zinc blende SiGe, gold atom occupying a silicon lattice site (Au(Si)), an ordered alloy, charge +1, spin 1, about C1 symmetry | HSE (remark: the ground state is unsure) | integrated spin density summed over all Au sites: 0.33 electrons | integrated spin density summed over all Ge sites: 1.16 electrons | integrated spin density summed over all Si sites: 0.52 electrons
diamond cubic Si in Fd-3m, no. 227, defect pair of a gold substitutional and interstitial lithium (Au(Si)–Li(i)), charge -1, spin 1/2, about C1 symmetry | HSE | integrated spin density summed over all Au sites: 0.19 electrons | integrated spin density summed over all Li sites: 0.02 electrons | integrated spin density summed over all Si sites: 0.80 electrons